crystal; symmetry; system; theory; remark; result
the reaction WOCl4* → WOCl3* + Cl* on Si-terminated tetragonal WSi2(112) precovered with 6.4 Cl per nm²; -; 1.24 nm² cell; RPBE//rev-vdW-DF2; "the layer has a lower arrangement that the search missed; the surface itself rearranges; may include a further rebuilding of the surface; any barrier to entering the layer is left out; only an estimate, as no saddle converged"; transition-state level on the energy profile, with the gas-phase reactant as zero 1.54 eV
cubic BN (boron nitride); No. 216; Si(B)-H(i) pair, charge +1, spin 1/2, about C3v symmetry, nucleus: Si with 1 H at 1.63 Å and 4 N at 1.70 Å, part of the defect, 1.63 Å from the atom with the most spin; HSE06; this charge is never the stable one; "Voronoi atomic spin population ρ 0.032 electrons; PAW-sphere s spin population of the atom -0.001 electrons; local p-channel spin population (PAW-sphere projection) 0.014 electrons; d-projected spin magnetization within the atom's PAW sphere 0.039 electrons"
the reaction Pt(acac)2(g) + 2 AlH3(N(CH3)3)(g) → Pt(s) + 2 AlH2(acac)(g) + 2 N(CH3)3(g) + H2(g); -; acac: acetylacetonate; rev-vdW-DF2; this method missed its lab check, putting depositions too far uphill; "ΔE_rxn (electronic) -3.75 eV; reaction free energy at 200 °C with each gas at 1 bar -5.30 eV; reaction free energy at 300 °C with each gas at 1 bar -5.59 eV; reaction free energy at 400 °C with each gas at 1 bar -5.88 eV"
ScF3(100) at its fivefold site; -; ligand transfer F* + TiCl4 → Cl* + TiFCl3, which hands Cl to a top Sc atom (originally bonded to 5 F), 1.62 nm² cell; r2SCAN+rVV10; not checked against measurements; "adsorption energy of the unreacted molecule (negative = exothermic) -1.74 eV; reaction energy from the separated reactants to the separated products -0.17 eV; energy of reaction from the isolated reactants to the adsorbed products, without desorption -0.95 eV; desorption energy (E_des) of the gas-phase product 0.78 eV"